DFT results

amorphous InGaZnO4 of low density (5.53 g/cm³), O atom (bonded to 2 Ga and 1 Zn at 1.82 to 1.97 Å), defect-free, quenched sample 7 | LAK on r2SCAN geometries (remark: such values missed their lab check; a learned potential made the glass) | C_Q(¹⁷O): 5.55 MHz
amorphous In-Ga-O with In:Ga = 1:5, O atom (bonded to 3 Ga; 3.40 Å from the defect) at interstitial H (charge -1; as a hydroxyl; nearest metals Ga at 2.6 Å, Ga at 2.6 Å, Ga at 2.7 Å, Ga at 2.8 Å and Ga at 2.8 Å) | HSE06 on r2SCAN geometries (remark: such values missed their lab check; a learned potential made the glass; metals trap two of the electrons, and in HSE06 such forms are almost never as stable as charge +1; includes a lasting rearrangement of the glass) | C_Q(¹⁷O): 4.78 MHz
amorphous In-Ga-Zn oxide (In:Ga:Zn = 4:2:3), O atom (bonded to 1 In, 1 Ga and 1 Zn; 3.17 Å from the defect) at an O vacancy holding two H (charge +2; as one H on metal and a hydroxyl; the missing O was bonded to 3 In and 1 Zn; nearest metals In at 2.0 Å, Zn at 2.1 Å, In at 2.3 Å, In at 2.7 Å and Ga at 3.1 Å) | LAK on r2SCAN geometries (remark: such values missed their lab check; a learned potential made the glass) | C_Q(¹⁷O): 4.63 MHz
amorphous In-Ga-Zn oxide (In:Ga:Zn = 10:1:1), O atom (bonded to 3 In; 2.63 Å from the defect) at an O vacancy holding one H (charge +1; as H on metal; the missing O was bonded to 4 In; nearest metals In at 2.2 Å, In at 2.2 Å, In at 2.5 Å, In at 3.1 Å and Zn at 3.4 Å) | LAK on r2SCAN geometries (remark: such values missed their lab check; a learned potential made the glass) | C_Q(¹⁷O): 4.01 MHz